| Formula | Theory | Remark | Result |
|---|---|---|---|
| zinc telluride (100) (F4̄3m) on barium stannate (100) (Pm3̄m), lattice match 3 | r²SCAN+rVV10 with HSE06 band edges | - | ΔEv (ZnTe relative to BaSnO₃) 2.52 eV; ΔEc (ZnTe relative to BaSnO₃) 1.97 eV |
| ML platinum ditelluride on a hafnium ditelluride electrode | r²SCAN+rVV10 with HSE06 band edges | this method failed a lab check: a barrier's change between two contacts, against spectra | barrier height ΦBn 0.838 eV; barrier height ΦBp -0.187 eV |
| Cs₂PtC₂ (112̄0) (P3̄m1)/sodium fluoride (100) (Fm3̄m) junction | r²SCAN+rVV10 | - | W_sep 0.327 J/m2; shortest film–substrate distance 2.74 Å; interface dipole -0.218 eV |
| vanadium nitride (100) (Fm3̄m)/SrIn₂P₂ (0001) (P6₃/mmc) junction | r²SCAN+rVV10 | this method failed a lab check: work of separation | W_sep 1.48 J/m2 |